First-principles data

When a sheet of NbWMo2S5Se3 (-2% biaxial strain in its plane) is calculated with DFT-PBE, the near-Fermi-level density of states (DOS, window half-width ≈ 0.2 eV) is 0.447 states/eV per atom, the energy difference ΔE with respect to the unstrained lattice is 12.46 meV/atom and the average in-plane stress σ_2D (+ tensile, − compressive) is -2.917 N/m.